First-principles data

crystal	space group	theory	result	lab value
NiZrWN4	P4122	DFT-r2SCAN	mass per unit volume 7.94 g/cm^3; cohesive energy Ec 6.08 eV/atom	-
YNb3O6	P-62m	DFT-r2SCAN	mass per unit volume 6.02 g/cm^3; formation energy ΔEcp relative to the most competing phases -26 meV per atom; cohesive energy Ec 7.04 eV/atom	-
Pd5Te4	I4/m	r²SCAN+rVV10	mass per unit volume 9.22 g/cm^3; cohesive energy Ec 3.91 eV/atom; Fermi-level density of states 0.463 per eV per atom	-
Co3TiS5	P-3m1	r²SCAN+rVV10	mass per unit volume 4.78 g/cm^3; formation energy ΔEcp relative to the most competing phases 26 meV per atom; cohesive energy Ec 4.75 eV/atom; Fermi-level density of states 0.21 per eV per atom	-
MgFeCu2	P4/nmm	DFT-r2SCAN	mass per unit volume 6.44 g/cm^3; formation energy ΔEcp relative to the most competing phases 109 meV per atom; cohesive energy Ec 3.53 eV/atom; Fermi-level density of states 0.42 per eV per atom	-
Ag2NbO3	C2/m	DFT-r2SCAN	mass per unit volume 6.44 g/cm^3; formation energy ΔEcp relative to the most competing phases 103 meV per atom; cohesive energy Ec 5.09 eV/atom; Fermi-level density of states 0.14 per eV per atom	-
YMnF6	C2/c	r²SCAN+U	mass per unit volume 4.08 g/cm^3	-
TiBN2	C2	DFT-r2SCAN	mass per unit volume 3.64 g/cm^3; formation energy ΔEcp relative to the most competing phases 61 meV per atom; cohesive energy Ec 6.71 eV/atom; Fermi-level density of states 0.22 per eV per atom	-
VO2F	Cc	DFT-r2SCAN	mass per unit volume 3.71 g/cm^3; formation energy ΔEcp relative to the most competing phases 40 meV per atom; cohesive energy Ec 5.41 eV/atom	-
GaCrGeS5	P-1	r²SCAN+rVV10	mass per unit volume 3.67 g/cm^3; formation energy ΔEcp relative to the most competing phases 41 meV per atom; cohesive energy Ec 3.98 eV/atom	-
Ge3N4	Cm	DFT-r2SCAN	mass per unit volume 5.26 g/cm^3; formation energy ΔEcp relative to the most competing phases 468 meV per atom; cohesive energy Ec 4.10 eV/atom	Ge3N4 (hexagonal): density = 5.25 g/cm³ (powder, 298 K)
ScNi	Cmcm	DFT-r2SCAN	mass per unit volume 5.28 g/cm^3; cohesive energy Ec 4.78 eV/atom; Fermi-level density of states 0.724 per eV per atom	-
EuTa2S6	P-1	DFT-r2SCAN	mass per unit volume 5.54 g/cm^3; formation energy ΔEcp relative to the most competing phases 12 meV per atom; cohesive energy Ec 5.37 eV/atom; Fermi-level density of states 0.34 per eV per atom	-
FeCr3O6	R3	r²SCAN+U	mass per unit volume 5.19 g/cm^3; formation energy ΔEcp relative to the most competing phases 10 meV per atom	-
MnFeIn2O6	Pc	DFT-r2SCAN	mass per unit volume 6.42 g/cm^3; formation energy ΔEcp relative to the most competing phases 65 meV per atom; cohesive energy Ec 4.78 eV/atom	-
FeBe4Si	F-43m	DFT-r2SCAN	mass per unit volume 4.06 g/cm^3; formation energy ΔEcp relative to the most competing phases -27 meV per atom; cohesive energy Ec 4.25 eV/atom	-
CrSeBr	F-43m	r²SCAN+rVV10	mass per unit volume 4.97 g/cm^3; formation energy ΔEcp relative to the most competing phases 7 meV per atom; cohesive energy Ec 3.59 eV/atom	-
Zr4TaN4	I4/m	DFT-r2SCAN	mass per unit volume 8.58 g/cm^3; formation energy ΔEcp relative to the most competing phases 73 meV per atom; cohesive energy Ec 7.21 eV/atom; Fermi-level density of states 0.28 per eV per atom	-
La2GeTe4	Pnma	r²SCAN+rVV10	mass per unit volume 5.99 g/cm^3; formation energy ΔEcp relative to the most competing phases 158 meV per atom; cohesive energy Ec 4.47 eV/atom	-
In2SiO5	P21/c	DFT-r2SCAN	mass per unit volume 5.31 g/cm^3; formation energy ΔEcp relative to the most competing phases 92 meV per atom; cohesive energy Ec 5.17 eV/atom	-
Th2Fe3Pd15	P4/mmm	DFT-r2SCAN	mass per unit volume 11.54 g/cm^3; formation energy ΔEcp relative to the most competing phases 30 meV per atom; cohesive energy Ec 4.82 eV/atom; Fermi-level density of states 0.36 per eV per atom	-
Fe2W2O9	R-3c	r²SCAN+U	mass per unit volume 7.31 g/cm^3; formation energy ΔEcp relative to the most competing phases 58 meV per atom	-
Zr2AlN MAX phase	-	DFT-HSE06	mass per unit volume 5.72 g/cm^3	-
Ba2AgTaO5	Cmcm	DFT-r2SCAN	mass per unit volume 6.85 g/cm^3; formation energy ΔEcp relative to the most competing phases 38 meV per atom; cohesive energy Ec 5.93 eV/atom	-